DFT results

FrCm(SeO4)2 in P-3 | r2SCAN meta-GGA | electron band mass: 0.63 m0
MgZnSeS in P3m1 | r2SCAN meta-GGA | electron band mass: 0.21 m0
NpB12H12 in P1 | r2SCAN meta-GGA | electron band mass: 32.00 m0
CaZnO2 in Pna21 | r2SCAN meta-GGA | electron band mass: 0.39 m0
Fr2SnCl6 in Fm-3m | r2SCAN+rVV10 | electron band mass: 0.61 m0
Ba4Nd2Cu2O9 in P-4n2 | r2SCAN meta-GGA | electron band mass: 3.30 m0
Tb2ErN3 in P-3m1 | r2SCAN meta-GGA | electron band mass: 0.18 m0
Pr2Ta2O7Cl2 in C2/m | r2SCAN meta-GGA | electron band mass: 3.20 m0
Mg2MnPuO6 in R3 | r2SCAN+U | electron band mass: 1.80 m0
OsOF4 in P21/c | r2SCAN+rVV10 | electron band mass: 7.10 m0
C22H14N4O4 in P-1 | r2SCAN+rVV10 | electron band mass: 4.30 m0
C14H16N2OS in P21 | r2SCAN+rVV10 | electron band mass: 23.00 m0
RbKGeSe2S in C2/m | r2SCAN+rVV10 | electron band mass: 1.00 m0
Ca2MgI6 in P-31m | r2SCAN+rVV10 | electron band mass: 0.72 m0
alpha-FeP4 in P21/c | r2SCAN meta-GGA | electron band mass: 0.81 m0
Sr2GdBiO6 in P21/c | r2SCAN meta-GGA | electron band mass: 0.63 m0
C20H19N in P-1 | r2SCAN+rVV10 | electron band mass: 4.60 m0
Pb2SnCl8 in C2/m | r2SCAN+rVV10 | electron band mass: 1.10 m0
SrMgTe2 in R-3m | r2SCAN+rVV10 | electron band mass: 0.40 m0
Cu2CdSiTe2S2 in C2 | r2SCAN meta-GGA | electron band mass: 0.17 m0
C18H16O2 in P21/c | r2SCAN+rVV10 | electron band mass: 2.10 m0
(N2H5)(H2PO4) in P212121 | r2SCAN+rVV10 | electron band mass: 0.72 m0
Ba6Bi2Te3O18 in Immm | r2SCAN meta-GGA | electron band mass: 0.54 m0
Na4Y3InO8 in R-3m | r2SCAN meta-GGA | electron band mass: 0.40 m0
Li2Ni(CO3)2 in P21/c | r2SCAN+U | electron band mass: 24.00 m0
LiScSi2O6 in C2/c | r2SCAN meta-GGA | electron band mass: 4.20 m0
LaMnInS3 in P21/m | r2SCAN+rVV10 | electron band mass: 2.40 m0
C20H18I4N4O2 in P-1 | r2SCAN+rVV10 | electron band mass: 0.14 m0
SrHoInCl6 in P-31c | r2SCAN+rVV10 | electron band mass: 1.70 m0
CaHgF6 in R-3 | r2SCAN meta-GGA | electron band mass: 4.70 m0
BaCo(AsO4)2 in R-3 | r2SCAN+U | electron band mass: 12.00 m0
RbLiNpTe3 in Cmcm | r2SCAN+rVV10 | electron band mass: 5.10 m0